First-principles data

ThPtGe (#186) by DFT-r2SCAN → calculated energy band gap 0.0 eV
Mn₄FeCoAl₂ (#115) by r2SCAN+rVV10 → cell volume per atom 13 Å³/atom
Ba3FeNbO7 (I4mm) by DFT-r2SCAN → largest atomic magnetic moment 3.70 μ_B, magnetization 0.00 T, min(E_non-FM) − E_FM -189 meV per magnetic atom
ScRh2Sn (Fm-3m) by DFT-r2SCAN → cell volume per atom 16 Å³/atom